DFT results

DFT (PBEsol) predicts that GeTiO4 (Pmn21) has a mean electron mass of 0.64 electron masses.
MACE-MPA-0 (machine-learned potential) gives Sc5InN6 (Cmmm) an energy of formation of -1.58 eV per atom.
r2SCAN meta-GGA gives GaBN2 (P3m1) a calculated band gap of 3.79 eV.
GW (G0W0@PBE) predicts that half-Heusler HfPtGe has a calculated band gap of 1.42 eV.
r2SCAN meta-GGA predicts that Ga6Sb5Bi (P-4m2) has a volume of 29.3 Å³ per atom.
Stillinger-Weber (force field) gives ordered CdS0.5Se0.5 (R3m) a bulk modulus of 57 GPa.
DFT-LDA predicts that CuSbI4 (P2/m) has a volume of 32.5 Å³ per atom.
DFT (PBEsol) gives ZrTaSi (Pnma) a calculated band gap of 0.00 eV.
PET-OMat-S (machine-learned potential) predicts that Sr2NbTiO6 (P4/mmm) (-0.5% biaxial strain in the (001) plane) has an energy relative to the unstrained cell of 0.714 meV/atom and a mean in-plane stress, positive in tension of -1.784 GPa.
WC predicts that Al2NAs (P3m1) has a density of states within about 0.2 eV of the Fermi level of 0.113 states/eV per atom.
r2SCAN meta-GGA predicts that LaBiAl2O6 (P4/mmm) (remark: doubtful) has a hole mass (harmonic mean over directions) of 1.227 m_e.
DFT (PBEsol) gives ordered SnS0.5Se0.5 (P4/mmm) (on the lattice of Cd2SSe) a shear modulus (Hill average) of 27.13 GPa, a Young's modulus (Hill average) of 75.34 GPa, an elastic constant C11 of 154.8 GPa, an elastic constant C12 of 152.3 GPa, an elastic constant C13 of 29.67 GPa and an elastic constant C33 of 280.3 GPa.